Relaxed structures from a DFT study of a free-standing 2.32 nm thick (0001) film of Ti (P63/mmc); 10 atomic layers

They can include metastable forms, forms that only their symmetry keeps from distorting, and reference structures, such as a clean host or a free molecule. Many lattices were held, and may come from another functional.

A film (10 Ti atoms), relaxed in PBEsol:
10
Lattice="2.9357 0 0 1.4679 2.5424 0 0 0 35.9" pbc="T T F"
Ti 2.936 1.695 7.828
Ti 1.468 0.847 9.943
Ti 2.936 1.695 12.28
Ti 1.468 0.847 14.538
Ti 2.936 1.695 16.81
Ti 1.468 0.847 19.09
Ti 2.936 1.695 21.362
Ti 1.468 0.847 23.62
Ti 2.936 1.695 25.957
Ti 1.468 0.847 28.072

A film (10 Ti atoms), relaxed in r2SCAN:
10
Lattice="2.9357 0 0 1.4679 2.5424 0 0 0 35.9" pbc="T T F"
Ti 2.936 1.695 7.617
Ti 1.468 0.847 9.779
Ti 2.936 1.695 12.172
Ti 1.468 0.847 14.466
Ti 2.936 1.695 16.791
Ti 1.468 0.847 19.109
Ti 2.936 1.695 21.434
Ti 1.468 0.847 23.728
Ti 2.936 1.695 26.121
Ti 1.468 0.847 28.283

A film (10 Ti atoms, net moment 2.3 μB), relaxed in r2SCAN:
10
Lattice="2.9357 0 0 1.4679 2.5424 0 0 0 35.9" pbc="T T F"
Ti 2.936 1.695 7.581
Ti 1.468 0.847 9.781
Ti 2.936 1.695 12.185
Ti 1.468 0.847 14.475
Ti 2.936 1.695 16.793
Ti 1.468 0.847 19.107
Ti 2.936 1.695 21.425
Ti 1.468 0.847 23.715
Ti 2.936 1.695 26.119
Ti 1.468 0.847 28.319
